Computed values

orthorhombic CsCdZn3As3 (Pmm2) | DFT-HSE06 | calculated lowest direct bandgap 0.710 eV
monoclinic CsRbCdMg2O4 (Cm) | DFT-r2SCAN | calculated density 4.815 g cm⁻³ | average nearest-neighbor distance 2.234 Å | lattice parameter along the a axis 13.93 Å | b lattice parameter 3.472 Å | unit cell dimension c 6.579 Å | ∠(a, c) of the conventional cell 106.0 deg
ZnGa4P4S (R3m), +1.5% biaxial strain in the (11-20) plane, other dimensions held | MACE-MPA-0 (machine-learned potential) | E_strained − E_unstrained 5.128 meV atom⁻¹ | direction-averaged in-plane stress σip (positive for tension) 2.554 GPa
tetragonal ScTiCu4ZnAl (P4/mmm) | rMS-RPBEl | formation energy from the elements -0.32 eV/atom
hexagonal Hf2TiN (P63/mmc) | DFT-PBEsol | calculated energy gap 0.00 eV
MgAlInS4 (P222) | DFT (LDA) | calculated energy gap 1.66 eV
LaFe2SiP (I4mm) | r2SCAN+rVV10 | formation energy from the elements -0.68 eV/atom
monoclinic In2ZnSnN4 (Pm) | MACE-MPA-0+D3(BJ) (machine-learned potential) | lowest zone-center optical phonon frequency (negative if imaginary) 80.52 cm^-1
In4GaAs4Sb (I-4m2) | DFT-PBEsol | lowest zone-center optical phonon frequency (negative if imaginary) 33.57 cm^-1
trigonal NiPd3In2 (P-3m1) | DFT-HSE06 | formation energy from the elements -0.50 eV/atom
rhombohedral thallium(I) hexafluoroarsenate (R-3m), on the lattice of TlSbF6 | DFT-HSE06 | calculated lowest direct bandgap 6.635 eV
cubic boron nitride, +1.5% shear strain between [110] and [001] | DD-r2SCANH | calculated energy gap 6.67 eV [expt.: unstrained BN (zincblende, F-43m): band gap = 6.4 eV (300 K)]
CuPt4 (I4/m), -1.6% biaxial strain in the (001) plane | MEAM (force field) (remark: without LO-TO splitting) | highest Γ-point phonon frequency 179 cm^-1
monoclinic Pb3Sn2HgTe6 (C2/m) | SG4 | density of states within about 0.4 eV of the Fermi energy 0.270 states/eV per atom
trigonal MgIr2Sn2 (P-3m1), +1.5% biaxial strain in the (11-20) plane, other dimensions held | r2SCAN+rVV10 | density of states within about 0.2 eV of the Fermi energy 0.385 states/eV per atom
orthorhombic Pb2BeSSe2 (Imm2) | DFT-PBEsol | formation energy from the elements -0.36 eV/atom